compound  system  method  remark  result
HCOOH(a) → HCO(a) + OH(a) on Ru(101̄5) precovered with 5.9 × 10¹⁴ C₂H₅/cm²  1.35 nm² surface supercell  harmonic transition-state theory on rev-vdW-DF2  this method missed its lab check on clean surfaces' barriers; the layer has a lower arrangement that the search missed; the barrier may be too high, as the path starts above the reactants' lowest state; the layer rearranges into a higher form than its reference, and a lower one may exist; the search may have missed a lower arrangement of the layer; any barrier to entering the layer is left out  log₁₀ of the reaction probability per gas-surface collision at 300 °C, without blocking by the layer -7.0
O₂(ads) → 2 O(ads) on the Rh(111) surface with a preadsorbed Me-amd coverage of 2.5 nm⁻²  1.57 nm² cell, Me-amd: N,N'-dimethylacetamidinate  harmonic transition-state theory on optB88-vdW//rev-vdW-DF2  the same calculation in rev-vdW-DF2 missed its lab check on clean surfaces' barriers; any barrier to entering the layer is left out  log₁₀ of the reaction probability per gas-surface collision at 300 °C, without blocking by the layer 0.0
the reaction Mo((CH3)3CN)2Cl2* → Mo((CH3)3CN)2Cl* + Cl* on Mo(110) precovered with 14.3 Zn per nm²  1.75 nm² cell  harmonic transition-state theory on RPBE//rev-vdW-DF2  may be too fast, as any rise to the separated fragments isn't counted  reactive sticking coefficient at 300 °C (log10) -14.2